| crystal | symmetry | method | remark | enthalpy of mixing ΔH_mix with respect to pure Pm-3m polonium and Pm-3m selenium [meV per atom] |
|---|---|---|---|---|
| PoSe | P4/mmm, No. 123 | RPA@r2SCAN | doubtful: the cell and its end members may not have kept one structure | -55.35 |
| Po3Se | Im-3m | HSE | doubtful | 23.03 |